NiCuAl (space group F-43m) by PET-OMat-S (machine-learned potential) (remark: without LO-TO splitting) => top optical phonon 294 cm-1